Simulation summary

PET-OMat-S (machine-learned potential) run on orthorhombic GaIn3PSb2As (Pmm2, #25), -2% [001] uniaxial strain finished: energy relative to the unstrained structure = 1.747 meV per atom, tension-positive uniaxial stress = -0.885 GPa
GGA-PBEsol run on bcc Fe (Im-3m), +3% biaxial strain in the (111) plane (remark: doubtful) finished: energy relative to the unstrained structure = 23.66 meV per atom